First-principles data

A La(Hf) center in ordered Hf0.5Zr0.5O2 (space group Pc) (net spin 1 μB at charge 0 and 0 μB at charge -1) was studied in HSE06 (remark: the same atoms are lower as another defect; such values missed their lab check), where its effective mode energy in charge state 0, one-dimensional 0/-1 configuration coordinate equals 28 meV, its energy released on relaxing charge state -1 from the equilibrium geometry of charge state 0 to its own equals 1.44 eV, its Huang–Rhys factor S for relaxation in charge state -1 from the geometry of charge state 0 equals 42, its effective mode energy in charge state -1, one-dimensional 0/-1 configuration coordinate equals 30 meV and its FWHM at 0 K of the luminescence from electron capture by a centre of charge 0 equals 0.60 eV.
Within r2SCAN, a Mg(Ge) center in α-quartz germanium oxide (space group P3_121) (net spin 4 μB at charge +2 and 3 μB at charge +1, in a metastable form at charge +1) (remark: it has rearranged away from the named sites; the same atoms are lower as another defect; the spin is unsure; one charge would lose its carrier to a band; one vibration describes it poorly; such values missed their lab check) is found to have an effective mode energy in charge state +2, one-dimensional +2/+1 configuration coordinate of 28 meV, a Huang–Rhys factor S for relaxation in charge state +1 from the geometry of charge state +2 of 30, an effective mode energy in charge state +1, one-dimensional +2/+1 configuration coordinate of 32 meV and a FWHM at 0 K of the luminescence from electron capture by a centre of charge +2 of 0.40 eV.
A Va(Te) center in cubic zinc telluride (net spin 1 μB at charge +1 and 0 μB at charge 0) was studied in HISS (remark: one charge is never the lowest (negative U); one vibration describes it poorly; such values missed their lab check), where its effective mode energy in charge state +1, one-dimensional +1/0 configuration coordinate equals 8 meV, its Huang–Rhys factor S for relaxation in charge state 0 from the geometry of charge state +1 equals 67, its effective mode energy in charge state 0, one-dimensional +1/0 configuration coordinate equals 20 meV and its FWHM at 0 K of the luminescence from electron capture by a centre of charge +1 equals 0.12 eV.
La on Hf's site next to Zr on Hf's site in monoclinic HfO2 (space group P21/c) (net spin 3 μB at charge +2 and 2 μB at charge +1) was studied in HISS (remark: such values missed their lab check), where its effective mode energy in charge state +2, one-dimensional +2/+1 configuration coordinate equals 26 meV, its energy released on relaxing charge state +1 from the equilibrium geometry of charge state +2 to its own equals 1.48 eV, its Huang–Rhys factor S for relaxation in charge state +1 from the geometry of charge state +2 equals 46, its effective mode energy in charge state +1, one-dimensional +2/+1 configuration coordinate equals 28 meV and its FWHM at 0 K of the luminescence from electron capture by a centre of charge +2 equals 0.55 eV.
Within DD-r²SCAN, a Zn(Hf) center in zircon-type hafnium(IV) silicate (net spin 2 μB at charge +2 and 1 μB at charge +1) (remark: the same atoms are lower as another defect; such values missed their lab check) is found to have an effective mode energy in charge state +2, one-dimensional +2/+1 configuration coordinate of 29 meV, an energy released on relaxing charge state +1 from the equilibrium geometry of charge state +2 to its own of 1.59 eV, a Huang–Rhys factor S for relaxation in charge state +1 from the geometry of charge state +2 of 41, an effective mode energy in charge state +1, one-dimensional +2/+1 configuration coordinate of 34 meV and a FWHM at 0 K of the luminescence from electron capture by a centre of charge +2 of 0.62 eV.
Within HSE06, a Ni(La) center in hexagonal lanthanum(III) oxide (net spin 6 μB at charge +3 and 5 μB at charge +2) (remark: the same atoms are lower as another defect; the spin is unsure; such values missed their lab check) is found to have an effective mode energy in charge state +3, one-dimensional +3/+2 configuration coordinate of 22 meV, an energy released on relaxing charge state +2 from the equilibrium geometry of charge state +3 to its own of 1.10 eV, a Huang–Rhys factor S for relaxation in charge state +2 from the geometry of charge state +3 of 37, an effective mode energy in charge state +2, one-dimensional +3/+2 configuration coordinate of 25 meV and a FWHM at 0 K of the luminescence from electron capture by a centre of charge +3 of 0.46 eV.
A nearest-neighbor Hf(Ga)–Va(O) pair in monoclinic gallia (on the Ga site with 6 O neighbours at a mean 2.00 Å and the O site with 3 Ga neighbours at a mean 1.87 Å, net spin 1 μB at charge +2 and 0 μB at charge +1, in a metastable form at charge +2) was studied in r2SCAN (remark: one charge is never the lowest (negative U); the pair isn't bound at some charges; such values missed their lab check), where its effective mode energy in charge state +2, one-dimensional +2/+1 configuration coordinate equals 22 meV, its energy released on relaxing charge state +1 from the equilibrium geometry of charge state +2 to its own equals 1.35 eV, its Huang–Rhys factor S for relaxation in charge state +1 from the geometry of charge state +2 equals 41, its effective mode energy in charge state +1, one-dimensional +2/+1 configuration coordinate equals 28 meV and its FWHM at 0 K of the luminescence from electron capture by a centre of charge +2 equals 0.51 eV.
Within DD-r²SCAN, a nearest-neighbor Ga(Zn)–Zn(Ga) pair in indium gallium zinc oxide (space group P2/m) (with its cations ordered, net spin 1 μB at charge +1 and 0 μB at charge 0, in a metastable form at charge +1) (remark: such values missed their lab check) is found to have an effective mode energy in charge state +1, one-dimensional +1/0 configuration coordinate of 25 meV, an energy released on relaxing charge state 0 from the equilibrium geometry of charge state +1 to its own of 1.29 eV, a Huang–Rhys factor S for relaxation in charge state 0 from the geometry of charge state +1 of 38, an effective mode energy in charge state 0, one-dimensional +1/0 configuration coordinate of 30 meV and a FWHM at 0 K of the luminescence from electron capture by a centre of charge +1 of 0.52 eV.
A Sr(Zr) center in monoclinic zirconium oxide (space group P2_1/c) (net spin 1 μB at charge +1 and 0 μB at charge 0) was studied in DD-r²SCAN (remark: the same atoms are lower as another defect; such values missed their lab check), where its effective mode energy in charge state +1, one-dimensional +1/0 configuration coordinate equals 31 meV, its energy released on relaxing charge state 0 from the equilibrium geometry of charge state +1 to its own equals 1.49 eV, its Huang–Rhys factor S for relaxation in charge state 0 from the geometry of charge state +1 equals 40, its effective mode energy in charge state 0, one-dimensional +1/0 configuration coordinate equals 33 meV and its FWHM at 0 K of the luminescence from electron capture by a centre of charge +1 equals 0.59 eV.
A S(O) center in wurtzite zinc monoxide (space group P6_3mc) (net spin 0 μB at charge +2 and 1 μB at charge +1) was studied in DD-r²SCAN (remark: one charge is never the lowest (negative U); one vibration describes it poorly; such values missed their lab check), where its effective mode energy in charge state +2, one-dimensional +2/+1 configuration coordinate equals 52 meV and its effective mode energy in charge state +1, one-dimensional +2/+1 configuration coordinate equals 32 meV.
A nearest-neighbor N(As)–H(i) pair in zinc-blende gallium monoarsenide (space group F-43m) (net spin 1 μB at charge 0 and 0 μB at charge -1, in a metastable form at charge 0) was studied in DD-r²SCAN (remark: one vibration describes it poorly; such values missed their lab check), where its effective mode energy in charge state 0, one-dimensional 0/-1 configuration coordinate equals 16 meV, its Huang–Rhys factor S for relaxation in charge state -1 from the geometry of charge state 0 equals 36 and its effective mode energy in charge state -1, one-dimensional 0/-1 configuration coordinate equals 21 meV.
A Va(La) center in rhombohedral perovskite lanthanum aluminum oxide (net spin 3 μB at charge 0 and 2 μB at charge -1) was studied in HISS (remark: the spin is unsure; such values missed their lab check), where its effective mode energy in charge state 0, one-dimensional 0/-1 configuration coordinate equals 29 meV, its energy released on relaxing charge state -1 from the equilibrium geometry of charge state 0 to its own equals 1.53 eV, its Huang–Rhys factor S for relaxation in charge state -1 from the geometry of charge state 0 equals 42, its effective mode energy in charge state -1, one-dimensional 0/-1 configuration coordinate equals 32 meV and its FWHM at 0 K of the luminescence from electron capture by a centre of charge 0 equals 0.58 eV.